{"compound": "HfZrCN", "space_group": "Pmn21", "system": "neutral Zr vacancy, 32-atom cell, from the pure elements", "method": "MACE-MPA-0 (machine-learned potential)", "defect formation energy [eV]": 5.55}
{"compound": "PbHgS2", "space_group": "R3m", "system": "neutral Hg vacancy, 28-atom cell, from the pure elements", "method": "GGA-PBEsol", "defect formation energy [eV]": 2.01}
{"compound": "Na2SeO3 (sodium selenite)", "space_group": "P321", "system": "V(Se)^{0} defect, 36-atom cell, μi = μi(pure element)", "method": "MACE-MPA-0 (machine-learned potential)", "defect formation energy [eV]": 7.20}
{"compound": "chalcopyrite CuInSe2", "space_group": "I-42d", "system": "neutral Cu-on-Se antisite, 32-atom cell, from the pure elements", "method": "GGA-PBEsol", "defect formation energy [eV]": 2.88}
{"compound": "WSiC2", "space_group": "P3m1", "system": "V(W)^{0} defect (site 1 of 2), 32-atom supercell, -0.5% in-plane biaxial strain, (0001)-oriented in the ordered crystal's frame, pure-element reservoirs", "method": "GGA-PBEsol", "defect formation energy [eV]": 3.57}
{"compound": "InGaAl2O6", "space_group": "R3", "system": "Al(Ga)^{0} defect, 40-atom cell, μi = μi(pure element)", "method": "GGA-PBEsol", "defect formation energy [eV]": -2.93}
{"compound": "GeSi2N4", "space_group": "Pm", "system": "neutral Ge vacancy (site 2 of 2), 28-atom cell, from the pure elements", "method": "PBE+D3", "remark": "doubtful: it includes the strain energy of another functional's geometry", "defect formation energy [eV]": 8.87}
{"compound": "alpha-germanium monotelluride", "space_group": "R3m", "system": "Ge(Te)^{0} defect, supercell of 32 atoms, under tellurium-rich conditions", "method": "r²SCAN", "remark": "doubtful: it includes the strain energy of another functional's geometry", "defect formation energy [eV]": 1.86}
{"compound": "HfPdNi2Ge2", "space_group": "P4mm", "system": "Ni(Ge)^{0} defect (next to 4 Hf, 4 Ni and 1 Pd), 24-atom cell, μi = μi(pure element)", "method": "GGA-PBE", "remark": "doubtful: it includes the strain energy of another functional's geometry", "defect formation energy [eV]": 0.36}
{"compound": "TiVO4", "space_group": "Cmmm", "system": "neutral O vacancy (next to 1 Ti and 2 V), 24-atom cell, from the pure elements", "method": "RPBE", "remark": "doubtful: it includes the strain energy of another functional's geometry", "defect formation energy [eV]": 2.99}
{"compound": "ZnAl2O4 spinel", "space_group": "Fd-3m", "system": "neutral H interstitial, 28-atom cell, from the pure elements", "method": "GGA-PBE", "remark": "doubtful: it includes the strain energy of another functional's geometry", "defect formation energy [eV]": 3.04}
{"compound": "ordered Hg0.2Zn0.8Te", "space_group": "Cm", "system": "Hg(Te)^{0} defect (site 1 of 5), 30-atom cell, μi = μi(pure element)", "method": "vdW-DF", "remark": "doubtful: it includes the strain energy of another functional's geometry", "defect formation energy [eV]": 3.01}